First-principles data

MACE-MPA-0 (machine-learned potential) run on Hf3C2 (space group P63/mmc, no. 194) finished: ΔE_f = -0.77 eV atom⁻¹
DFT (PBE) run on H2CdGeO4 (space group Pm) (remark: doubtful: it includes the strain energy of another functional's geometry) finished: ΔE_f = -1.17 eV atom⁻¹
DFT (PBE) run on PtSr2SO6 (space group I4/m, no. 87) finished: ΔE_f = -1.52 eV atom⁻¹
DFT (LDA) run on TeSe (space group Imma) (remark: doubtful: it includes the strain energy of another functional's geometry) finished: ΔE_f = 0.07 eV atom⁻¹